DFT results

AlB2N3 [C2/m] was studied in r²SCAN+rVV10, where its calculated minimum direct energy gap equals 3.394 eV.